Computed values

r2SCAN predicts that La3Au4In7 [C2/m, no. 12] has a DOS at EF with SOC of 0.37 per eV per atom.
r2SCAN predicts that La5MgCu4 [P4/mmm, no. 123] has an energy width ΔE of the hyperbolic window of 0.00 eV and an average interband ε₂ between 800 and 2500 nm of 26.
r²SCAN+U gives Ca3Co4O9 [P1] a heat of formation of -1.94 eV atom⁻¹.
r²SCAN+U predicts that Ag5Mn2F12 [C2/m, no. 12] has a valence band edge splitting ΔEv between spin channels of 0.28 eV and an energy separation between the spin-up and spin-down conduction band minima of 1.62 eV.
r2SCAN gives ZrTi2NiPd3As4 [Pm, no. 6] a mean Bader effective charge QB of Zr of 1.62 e, a mean Bader effective charge QB of Ti of 1.47 e, a mean Bader effective charge QB of Ni of -0.14 e, a mean Bader effective charge QB of Pd of -0.42 e and a mean Bader effective charge QB of As of -0.79 e.
r²SCAN+rVV10 predicts that Cs2CeBr2Cl4 [I4/mmm] has a mean atoms-in-molecules (AIM) basin volume for Cs of 38.1 Å3, a mean atoms-in-molecules (AIM) basin volume for Ce of 17.6 Å3, a mean atoms-in-molecules (AIM) basin volume for Br of 38.3 Å3 and a mean atoms-in-molecules (AIM) basin volume for Cl of 33.4 Å3.
r2SCAN predicts that AgZn2WO6 [P1, no. 1] (remark: Some of its fitted couplings may be false, so none of these values can be relied on) has a Weiss temperature of -4.0 K.
r2SCAN predicts that Sc2Ru3Ga [R-3m, no. 166] (remark: metallic, and in good metals electrons carry most of the heat) has a ratio of bulk to shear moduli (K/G) of 3.14, a compressional wave velocity of 5.51 km/s, a transverse acoustic velocity of 2.61 km/s, a mean sound speed of 2.93 km/s, a characteristic Debye temperature Θ of 344 K and a minimum lattice thermal conductivity of 0.92 W/m-K.
r2SCAN gives Hf5IrZn4 [P4/mmm, no. 123] a DOS at EF with SOC of 0.32 per eV per atom and a binding energy per atom relative to free atoms (SOC included) of 4.63 eV atom⁻¹.
r²SCAN+rVV10 predicts that C3H9Cl3GaOP [Cc, no. 9] has a mean atoms-in-molecules (AIM) basin volume for Ga of 10.3 Å3, a mean atoms-in-molecules (AIM) basin volume for H of 6.5 Å3, a mean atoms-in-molecules (AIM) basin volume for C of 13.3 Å3, a mean atoms-in-molecules (AIM) basin volume for P of 4.9 Å3, a mean atoms-in-molecules (AIM) basin volume for O of 17.7 Å3 and a mean atoms-in-molecules (AIM) basin volume for Cl of 34.3 Å3.
r²SCAN+rVV10 predicts that ErAgTe2 [P-421m, no. 113] has an electric field gradient Vzz at Ag of 4.43 ×10²¹ V/m², an EFG asymmetry (Ag) of 0.00, an electric field gradient Vzz at Te of 11.8 ×10²¹ V/m² and an EFG asymmetry (Te) of 0.92.
r2SCAN gives YZr2Ni [P4mm, no. 99] an ε2 at 0.5 eV excluding the intraband (Drude) term of 57, an ε2 at 0.75 eV excluding the intraband (Drude) term of 47, an ε2 at 1 eV excluding the intraband (Drude) term of 50, an ε2 at 1.25 eV excluding the intraband (Drude) term of 46, an ε2 at 1.5 eV excluding the intraband (Drude) term of 33 and an ε2 at 2 eV excluding the intraband (Drude) term of 20.
r²SCAN+rVV10 gives dithionitronium hexafluoroarsenate [C2/m, no. 12] an abs(CQ) for N of 0.314 MHz, a highest nuclear quadrupole resonance frequency of nitrogen of 0.269 MHz, an electric field gradient Vzz at S of 15.4 ×10²¹ V/m², an EFG asymmetry (S) of 0.01, an abs(CQ) for S of 25.8 MHz and a highest nuclear quadrupole resonance frequency of sulfur of 12.9 MHz.
r²SCAN + spin-orbit coupling gives V3Ni2Rh3 [Pmmm, no. 47] a local orbital moment on Ni for spin quantisation along the a axis of 0.002 μ_B and a Ni orbital magnetic moment (spin quantization axis along c) of 0.003 μ_B.
r²SCAN+rVV10 gives ZnBeTe2 [Pmn21] an energy separation between the two highest valence bands of 0.11 eV.
r²SCAN+U+rVV10 gives HfVI6 [P-31m, no. 162] an electric field gradient Vzz at Hf of -3.86 ×10²¹ V/m², an EFG asymmetry (Hf) of 0.00, an abs(CQ) for Hf of 314 MHz, a highest nuclear quadrupole resonance frequency of hafnium of 67.3 MHz, an electric field gradient Vzz at V of -0.02 ×10²¹ V/m² and an EFG asymmetry (V) of 0.00.